Calculated properties

compound	symmetry	case	theory	result
Ir	Fm-3m	cleavage through a sheet of Si on Ir sites in the (111) plane, 3.91 Si per nm² or 1 per 4 primitive cells of the plane, neutral cell, cut between atomic planes 2.22 Å apart, with Si on the relaxed surface after cleaving	r2SCAN	E_vac − E_F (of the face with Si) 5.3 eV
TiN	Fm-3m	cleavage fracture on a (100) plane decorated with Ta_Ti substitutional defects, 2.79 Ta per nm² or 1 per 4 primitive cells of the plane, neutral cell, cut between atomic planes 2.12 Å apart, with Ti and N outermost on both sides, with Ta on the relaxed surface after cleaving	r2SCAN	E_vac − E_F (of the face with Ta) 2.8 eV